DFT results

| crystal | symmetry | theory | formation energy [eV per atom] |
|---|---|---|---|
| C12H24N3O12Sm | R3 | r2SCAN+rVV10 | -0.80 |